{"formula": "oxygen interstitial close to the amorphous SiO2/amorphous InGaZnO4 interface", "case": "2.9 Å into the amorphous InGaZnO4 from interface 2, bonded to 2 O + 1 Zn at charge +2, bonded to 1 In + 1 Si + 2 Zn at charge -2", "xc": "DFT-HSE06", "remark": "one site in one model; the glass itself may hold the carrier; includes a wider rearrangement of the stack; not converged with the cell's size; an unsure charge correction; its depth differs with its charge; this method missed its lab check", "transition level above valence band of amorphous InGaZnO4 (0/-2) [eV]": 1.87, "transition level below conduction band of amorphous InGaZnO4 (0/-2) [eV]": 0.75, "transition level above valence band of amorphous SiO2 (0/-2) [eV]": 3.04, "transition level below conduction band of amorphous SiO2 (0/-2) [eV]": 4.43}